DFT results

scandium antimonide (P63/mmc)
functional: revTPSS
mean density of states in a window of roughly ±0.2 eV centred on E_F: 0.229 states/eV per atom
average Fermi velocity: 5.116 10⁵ m/s

Sc3Ni2Ag (P4/mmm), -2.4% biaxial strain in the (100) plane
functional: DFT (r2SCAN)
c: 9.782 angstrom
crystallographic density D_x: 5.974 g/cm^3
mean nearest-neighbor separation: 2.753 angstrom
distance from silver to the closest atom in its first coordination shell: 2.929 angstrom
distance from Ag to its farthest first-shell neighbor: 3.357 angstrom
out-of-plane strain ε_⊥ for the (100) orientation: 2.599 %

MgCdSc3Ag (I4/mmm), +1% biaxial strain in the (110) plane
functional: hybrid DFT (HSE06)
volume: 21.9 Å3/atom

LuFeNO (P4/mmm), spins up-down-up-down
functional: rev-vdW-DF2
total magnetic moment per atom: 0.00 μB/atom